First-principles data

polar orthorhombic (Pca21) ZrO2 with Y on 6.25% of the cation sites and compensating vacancies on 1.56% of the O sites (lattice-matched to the polar phase's (111) plane under 0% biaxial strain, own minimum-energy orientation, cation disorder from a single Zr30Y2O63 SQS) was studied in r2SCAN+rVV10, where its mean Bader charge of Y equals 2.24 e, its mean Bader charge of Zr equals 2.69 e and its mean Bader charge of O equals -1.35 e.